Compound	Space group	Case	Method	Remark	Formation energy [eV atom⁻¹]	measured
AlAg₃	#12	-	PBEsol+D3(BJ)	doubtful: it includes the strain energy of another functional's geometry	-0.1	-
PbAt₂	#186	sheet, 1 layer thick	SCAN	doubtful: it includes the strain energy of another functional's geometry	-0.8	-
Co₂Fe₂Ge	#166	-	r²SCAN	-	-0.1	-
Ga₂Zn₂Y	#129	-	HSE06	doubtful: it includes the strain energy of another functional's geometry	-0.5	-
In₆AuNiCoPd	#6	-	LDA	doubtful: it includes the strain energy of another functional's geometry	-0.2	-
TaHf₅C₂	#156	-	PET-MAD-S 1.6 (machine-learned potential)	-	-0.5	-
Al₂Se₂S₃	#12	-	rev-vdW-DF2	-	-0.7	-
MoNiO₄	#63	-	HSE06	-	-1.8	MoNiO4 (C2/m): formation enthalpy = -251.3 kcal/mol (298 K)
AlAgY	#189	-	r²SCAN	-	-0.5	-
Ni₅V₄	#139	-	N12	doubtful: it includes the strain energy of another functional's geometry	-0.1	-
Ge₃O₄	#55	-	r2SCAN+rVV10	-	-1.4	-
MnFe3Co2Ni4	Pmm2	-	GGA-PBEsol	doubtful	0.0	-
Ni₄MnGe₆	#121	-	HSE06	doubtful: it includes the strain energy of another functional's geometry	-0.2	-
HgCdMg₂Te₂Se₂	#1	-	GGA-PBEsol	-	-0.7	-
VMnCoSi	F-43m	-	optPBE-vdW	doubtful: it includes the strain energy of another functional's geometry	-0.4	-
KTlO	C2/m	-	PBEsol+D3(BJ)	doubtful: it includes the strain energy of another functional's geometry	-1.1	-
In3AlGaPAs4	C2	-	MACE-MPA-0 (machine-learned potential)	-	-0.3	-
MgHgZn2Te3Se	Cm	-	PET-OMat-S+D3(BJ) (machine-learned potential)	-	-0.5	-
GaLa₂Te	#63	-	r2SCAN+SOC	doubtful: it includes the strain energy of another functional's geometry	-1.3	-
Cu₂LuYC₂	#69	-	LDA+SOC	doubtful: it includes the strain energy of another functional's geometry	-0.2	-
VSe₂H	#160	-	vdW-DF3-opt1	-	-0.6	-
HfTa2AlC4	P1	-	r²SCAN	-	-0.6	-
Ga₄AgCuAs₂Te₄	#21	-	PET-OMAD-S+D3(BJ) (machine-learned potential)	-	-0.2	-
SnZn₅Y₆	#71	-	r²SCAN	-	-0.5	-
Co2Rh3PtNi2	Cm	-	PET-OMat-S (machine-learned potential)	-	0.0	-
ordered InSb₀.₂₅P₀.₇₅	#215	-	MACE-MPA-0 (machine-learned potential)	-	-0.2	-
Sn₃Ga₂Y₄Ge	#8	-	GGA-PBEsol	-	-0.7	-
wolframite TaInO₄	#13	-	TM	-	-2.5	-
Sc₂Bi₅YO₁₂	#1	-	r²SCAN	-	-2.2	-
Al₃CuRu₂	#123	-	PET-MAD-S 1.6 (machine-learned potential)	-	-0.6	-
V₂Nb₃Ta₂N₇	#156	-	LDA	doubtful: it includes the strain energy of another functional's geometry	-1.5	-
Cu₂Pd₅NiPt₄	#139	-	MACE-MPA-0 (machine-learned potential)	-	-0.1	-